Computed values

formula, space group, case, functional, remark, result, observed
SrIr2As2, I4/mmm, -, r2SCAN meta-GGA, -, net magnetic moment 0.00 μB/atom, -
Na4CaFe3(PO4)4, P2/m, -, r²SCAN+U, -, bulk modulus 96 GPa, -
LiAgIn2S4, I-4, -, "Meep, on r²SCAN+rVV10 with the gap of HSE06", -, wire-grid extinction ratio at 193 nm 37.1 dB; wire-grid transmittance at 193 nm 23 %, -
BaAg2SiTe4 (101), I-42m, -, r²SCAN+rVV10, perhaps lowered by a distortion, surface energy 0.47 J/m2, -
LaScN2, P4/nmm, no spin, r2SCAN meta-GGA, -, volume 15.6 Å³/atom, -
Ag2ZnGeS4, P-42m, -, r2SCAN meta-GGA, -, density 4.67 g/cm³; energy above competing phases 36 meV/atom; cohesive energy 3.31 eV/atom, Ag2ZnGeS4 (tetragonal): density = 4.6799 g/cm³ (calculated from X-ray cell)
1T'-MoTe2, -, -, vdW-DF3-opt2, -, net magnetic moment 0.00 μB/atom, -
β-TeO3, -, -, r2SCAN meta-GGA, -, bulk modulus 112 GPa, -
Sn3W2O9, P-1, -, r2SCAN meta-GGA, -, density 5.19 g/cm³; energy above competing phases 57 meV/atom; cohesive energy 5.54 eV/atom, -
Sc5Se6, C2/m, -, r2SCAN meta-GGA, -, shear modulus 49 GPa; Young's modulus 119 GPa, -
Hf2TiC3, P-3m1, -, r2SCAN meta-GGA, -, formation energy -1.02 eV/atom, -
Hg3V2O6, P2_1/c, -, r2SCAN meta-GGA, -, bulk modulus 36 GPa, -
Li5Sc4MoIr4AuSn5, I-4, -, r²SCANh, -, formation energy -0.77 eV/atom, -
Na12Sr4Cd4GeTe12, I23, -, r2SCAN meta-GGA, -, shear modulus 9 GPa; Young's modulus 23 GPa, -
WO2, Pbcn, -, HSE06 hybrid DFT, -, calculated band gap 0.00 eV, -
TiV2O6, Pnnm, -, r²SCAN+U, without LO-TO splitting, highest zone-center phonon frequency 840 cm-1, -